{"compound": "4H-SiC:Be (P63mc, [Be] = 1.3×10²¹ cm⁻³, 2.78% of C sites)", "system": "ordered neutral k-site dopants, 4 Si neighbors, undoped-host lattice (r2SCAN), site sym. 3m, w/o SOC", "method": "HSE06 on r²SCAN geometries", "remark": "not checked against measurements; another form is close in energy, and other methods may prefer it", "change in energy on doping of the lowest minority-spin level arising from the splitting of the conduction band edge [eV]": 0.059, "spectral weight of the lowest level of the split conduction band edge (minority spin) [%]": 55, "change in energy with doping of the next-to-lowest level split from the bottom of the conduction band, for minority spin [eV]": 0.302, "CBM spectral weight in the second lowest of its split levels (minority spin) [%]": 40}
{"compound": "2H-MoTe2 (P63/mmc) with Zr on 4.17% of the Mo sites (5.4×10²⁰ cm⁻³)", "system": "bulk layered crystal, periodic array of neutral dopants, at the undoped r2SCAN+rVV10 lattice, site symmetry mm2, no spin-orbit coupling", "method": "LAK on r²SCAN+rVV10 geometries", "remark": "not checked against measurements; another form is close in energy, and other methods may prefer it", "shift ΔE of the lowest CBM-derived majority-spin level upon doping [eV]": -0.274, "fraction of the majority-spin conduction-band-edge spectral weight in the lowest of its split levels [%]": 12, "shift ΔE of the second-lowest CBM-derived majority-spin level upon doping [eV]": -0.011, "second-lowest split CB-edge level spectral weight, majority spin [%]": 28, "majority-spin ΔECB of the third-lowest split conduction band edge level on doping [eV]": 0.052, "percentage spectral weight of the third-lowest split CBM level, majority-spin channel [%]": 49}
{"compound": "heavily doped AlAs (F-43m) with 3.12% substitution of As by Se ([Se] = 6.8×10²⁰ cm⁻³)", "system": "neutral dopants on a regular lattice, r2SCAN cell of the dopant-free crystal, SOC off", "method": "LAK on r²SCAN geometries", "remark": "not checked against measurements", "dopant-induced shift of the lowest CBM sublevel [eV]": -0.122, "Bloch spectral weight of the lowest-lying level of the split CB edge [%]": 32, "shift with doping of the next-to-lowest level of the split conduction band minimum (CBM) [eV]": -0.003, "spectral weight of the second-lowest sublevel of the split CBM [%]": 67}
{"compound": "AlP (F-43m) with a substitutional tellurium concentration of 1.5×10²¹ cm⁻³ (6.25% of the phosphorus sublattice)", "system": "neutral dopants on a regular lattice, r2SCAN cell of the dopant-free crystal, SOC off", "method": "TASK on r²SCAN geometries", "remark": "not checked against measurements", "dopant-induced shift of the lowest CBM sublevel [eV]": -0.515, "Bloch spectral weight of the lowest-lying level of the split CB edge [%]": 33, "shift with doping of the next-to-lowest level of the split conduction band minimum (CBM) [eV]": 0.007, "spectral weight of the second-lowest sublevel of the split CBM [%]": 66}
{"compound": "heavily doped InSb (F-43m) with 3.12% substitution of In by C ([C] = 4.5×10²⁰ cm⁻³)", "system": "periodic dopant array, charge state q = 0, cell fixed to the undoped r2SCAN+rVV10 lattice, no SOC", "method": "LAK on r²SCAN geometries", "remark": "not checked against measurements; its carriers are neither clearly free nor bound; the conduction band edge is ill-defined", "change in energy on doping of the lowest minority-spin level arising from the splitting of the conduction band edge [eV]": -0.646, "spectral weight of the lowest level of the split conduction band edge (minority spin) [%]": 46, "change in energy with doping of the next-to-lowest level split from the bottom of the conduction band, for minority spin [eV]": 0.332, "CBM spectral weight in the second lowest of its split levels (minority spin) [%]": 44}
{"compound": "P63mc ZnO containing 2.6×10²¹ cm⁻³ of Pb_Zn substitutional defects (6.25% of Zn sites)", "system": "neutral dopants on a regular lattice, r2SCAN cell of the dopant-free crystal, SOC off", "method": "r2SCAN meta-GGA", "remark": "not checked against measurements; the conduction band edge is ill-defined", "dopant-induced shift of the lowest CBM sublevel [eV]": -1.496, "Bloch spectral weight of the lowest-lying level of the split CB edge [%]": 12, "shift with doping of the next-to-lowest level of the split conduction band minimum (CBM) [eV]": -1.237, "spectral weight of the second-lowest sublevel of the split CBM [%]": 33, "dopant-induced energy shift of the third-lowest level arising from conduction-band-edge splitting [eV]": 0.964, "spectral weight of the third-lowest split conduction-band-edge level [%]": 46}
{"compound": "heavily doped SiGe (F-43m) with 3.12% substitution of Si by Se ([Se] = 7.3×10²⁰ cm⁻³)", "system": "alloy with chemical order, periodic uncharged dopants, r2SCAN-optimized lattice of the undoped material, site-symmetry group -43m, spin-orbit effects ignored", "method": "TASK on r²SCAN geometries", "remark": "not checked against measurements; its carriers are neither clearly free nor bound; the conduction band edge is ill-defined", "dopant-induced shift of the lowest CBM sublevel [eV]": -0.351, "Bloch spectral weight of the lowest-lying level of the split CB edge [%]": 33, "shift with doping of the next-to-lowest level of the split conduction band minimum (CBM) [eV]": -0.025, "spectral weight of the second-lowest sublevel of the split CBM [%]": 32, "dopant-induced energy shift of the third-lowest level arising from conduction-band-edge splitting [eV]": 0.170, "spectral weight of the third-lowest split conduction-band-edge level [%]": 32}
{"compound": "substitutionally doped 2H-WS2 (P63/mmc, Te on S, site fraction 6.25%, N_Te = 2.3×10²¹ cm⁻³)", "system": "bulk layered material, ordered neutral dopants, lattice constants fixed at pristine r2SCAN+rVV10 values, SOC neglected", "method": "TASK on r²SCAN+rVV10 geometries", "remark": "not checked against measurements", "dopant-induced shift of the lowest CBM sublevel [eV]": -0.114, "Bloch spectral weight of the lowest-lying level of the split CB edge [%]": 47, "shift with doping of the next-to-lowest level of the split conduction band minimum (CBM) [eV]": -0.019, "spectral weight of the second-lowest sublevel of the split CBM [%]": 47}